First-principles data

Calculations on a neutral Ni antisite on the Ru site in Sc₂Ru₃Ni (R3̄m, rhombohedral) (simulation box of 24 atoms) with DFT (r2SCAN) yield a density of states within about 0.4 eV of the Fermi level of 0.802 states/eV per atom.
With r2SCAN+SOC, we obtain for Sn substituting for In in Zr2InN (P63/mmc) (1 in 8) a density of states within about 0.4 eV of the Fermi level of 0.389 states/eV per atom.
Calculations on PtNiAl₃ (P3m1, trigonal) with r2SCAN+rVV10 yield a density of states within about 0.4 eV of the Fermi level of 0.219 states/eV per atom.
With DFT (r2SCAN), we obtain for Zn at the Ga position in ScAuGa (P6̄2m, hexagonal) (11.1% Zn substitution) a density of states within about 0.4 eV of the Fermi level of 0.315 states/eV per atom.
Calculations on a neutral Sr antisite on the In site in SrPd₄In (F4̄3m, cubic) (simulation box of 24 atoms) with r2SCAN+rVV10 yield a density of states within about 0.4 eV of the Fermi level of 0.411 states/eV per atom.
Calculations on LaRuCo2 (R3m) with DFT-PBEsol yield a density of states within about 0.4 eV of the Fermi level of 1.072 states/eV per atom, a spin polarisation near the Fermi level of -30.18 % and a largest spin moment on one atom of 1.138 μB.
With hybrid DFT (HSE06), we obtain for a neutral Pd vacancy in ScPdCu (Cmcm, orthorhombic) (simulation box of 36 atoms) a density of states within about 0.4 eV of the Fermi level of 0.528 states/eV per atom.
Calculations on SrAu₁₀Al₂ (P1̄, triclinic) with MGGAC yield a density of states within about 0.4 eV of the Fermi level of 0.269 states/eV per atom.
Calculations on Ni₆AuIn₃Sn₂ (Pmm2, orthorhombic) with DFT-PBEsol yield a density of states within about 0.4 eV of the Fermi level of 0.628 states/eV per atom.
With DFT (r2SCAN), we obtain for I substituting for Te in MgCu2SnTe4 (P-42m) (1 in 16) (remark: doubtful: the average over energy may be far from the value at the Fermi level itself, and can even change the other way) a density of states within about 0.4 eV of the Fermi level of 0.154 states/eV per atom.
With MS0, we obtain for a neutral Sn antisite on the Hf site (13-fold site) in Hf₆RhSn₂ (P6̄2m, hexagonal) (simulation box of 27 atoms) a density of states within about 0.4 eV of the Fermi level of 0.759 states/eV per atom.
Calculations on Zr at the Ti position (site 1 of 2) in NbTi₂SnS₈ (C2, monoclinic) (1 out of 8) with DFT (LDA) yield a density of states within about 0.4 eV of the Fermi level of 0.329 states/eV per atom.